With LDA, we obtain for GaIn5P6 (P3m1) a computed minimum direct band gap of 0.245 eV.

With GGA-PBEsol, we obtain for Cd6S5Se (C2/m) (remark: without LO-TO splitting) a highest-frequency Γ mode without LO–TO splitting of 261 cm⁻¹.

Calculations on AlMg2Rh4Si (P4/mmm) with MACE-MPA-0 (machine-learned potential) yield a formation enthalpy of -0.83 eV per atom.

With LC-ωPBE, we obtain for Ga5P4Sb (I-4m2) (lattice parameters set to In5P4Sb values) a computed minimum direct band gap of 4.727 eV.

With rSCAN, we obtain for AlGaN2 (P3m1) a direction-averaged hole mass m_h (harmonic mean) of 0.697 m_e.

With GGA-PBEsol, we obtain for NaScTe2 (P-3m1) an electron band mass of 0.70 m_e.

With GGA-PBEsol, we obtain for Ga2GeSe (I-42d) (at 2 GPa) a lowest zone-centre optic mode frequency (negative when imaginary) of 58.42 cm⁻¹.

With DD-RSH-CAM, we obtain for Al2MgO6Ti (R3) a computed minimum direct band gap of 7.349 eV.

With DD-PBE0, we obtain for Cs2Mg2S4Sr (C2/m) ((001) in-plane biaxial strain of -0.8%) a computed bandgap of 4.65 eV.

Calculations on MgPdSn (F-43m) with LDA (remark: without LO-TO splitting) yield a highest-frequency Γ mode without LO–TO splitting of 231 cm⁻¹.

With optB88-vdW, we obtain for Al7Ba2Ge (P-4m2) a density of states within about 0.2 eV of the Fermi energy of 0.242 states/eV per atom.

With r²SCANh, we obtain for SnSi3 (P3m1) (at 2 GPa) a computed minimum direct band gap of 0.874 eV.